Calculated properties

thermal ALD of Ti5Si3 on Si/Ti-terminated Ti5Si3(0001) from Ti(C6H6)2, then SiH3CH3, doses: 10 Pa for 2 s then 100 Pa for 10 s, with 5 s purges by a mean-field microkinetic model on rev-vdW-DF2 (worse than guessing on published processes) (remark: this model missed its lab check; growth from the precursor alone may be false; the model has no sink for the precursor's carbon, so any that stays limits growth; no growth of Ti5Si3; that may be false, as this functional puts deposition too far uphill; not yet steady) → net Si gain per ALD cycle at a substrate temperature of 200 °C 0.00 atoms/nm², net Ti gain per ALD cycle at a substrate temperature of 200 °C 0.00 atoms/nm²
thermal ALD, film: TaSi2, starting surface: TaSi2(10-12), Si-terminated, pulse sequence: Ta(CH3)3Cl2, SiH2Cl2, doses: 10 Pa for 2 s then 100 Pa for 10 s, with 5 s purges by a mean-field microkinetic model on optB88-vdW//rev-vdW-DF2 (worse than guessing on published processes) (remark: this model missed its lab check; the model has no sink for the precursor's carbon, so any that stays limits growth; some by-products' volatility is assumed; saturation is unsure, as dense layers rebuild the surface; self-limited growth) → net Si gain per ALD cycle at a substrate temperature of 400 °C 0.53 atoms/nm²